Calculated properties

Crystal	System	Functional	qTS(Hf) of the reacting atom (Bader) [e]	qTS(O) of the reacting atom (Bader) [e]	qTS(Nb) of the reacting atom (Bader) [e]	qTS(Cl) of the reacting atom (Bader) [e]
bare monoclinic HfO2(-111)	ligand transfer O* + NbCl5 → O-NbCl4* + Cl*, which hands Cl to a top Hf atom (originally bonded to 6 O), 1.31 nm² cell	r2SCAN+rVV10	2.70	-1.14	2.53	-0.68